Computed values

Q: What does N12-SX give for Zr2SrBaO6 (P-6m2)?
A: The calculated electronic band gap is 4.89 eV.

Q: What does LDA give for Ag4PdCa (F-43m)?
A: The DOS within ~0.2 eV of EF is 0.242 states/eV per atom.